[PBEsol on r2SCAN+rVV10 geometries] freestanding (112)-oriented tetragonal Hf0.5Zr0.5O2 (P42/nmc) thin film with a thickness of 8 cation layers, indexed on a 3.6 × 3.6 × 5.2 Å cell, Hf and Zr in alternate planes, with 4 H2O taken up on each face per 37 Å² cell (remark: not checked against measurements): bulk energy difference ΔE, parent phase minus monoclinic (P21/c) phase = 106.6 meV per cation
[r2SCAN ΔSCF on r2SCAN+rVV10 geometries] zinc-blende ZnS(110), with one H2S for each top Zn, a third of them split into SH and H, Hf atom (in C6H18HfN3; bonded to 3 N, and to 2 S of the surface) of the adsorbed product of the step S-H* + Hf(NMe2)4 → S-Hf(NMe2)3* + HNMe2, coverage 0.82 per nm² (remark: its lab check passed, but had no case like this; the surface is metastable, as it has a lower form; its calibration, in a metal, may not carry over; the product may have lower forms; less sure for a transition metal in a compound): Hf 4f7/2 BE (vs. E_vac of the adsorbate-free surface, one-point calibration to experiment) = 20.04 eV